1. MnPtCu2 in P4/mmm, No. 123, under 10 GPa: hybrid DFT (HSE06) density of states within about 0.2 eV of the Fermi level 0.152 states/eV per atom, spin polarisation near the Fermi level -7.99 %, largest spin moment on one atom 4.284 μB
2. SrZnIn in C2/m: DFT-PBEsol density of states within about 0.2 eV of the Fermi level 0.523 states/eV per atom
3. AgLaPt2Al2 in P-3m1, No. 164, in the MgLaPt2Al2 lattice: AM05 density of states within about 0.2 eV of the Fermi level 0.541 states/eV per atom
4. InSnPS6 in R3, No. 146: LAK (remark: doubtful: it includes the strain energy of another functional's geometry) energy of formation -0.32 eV/atom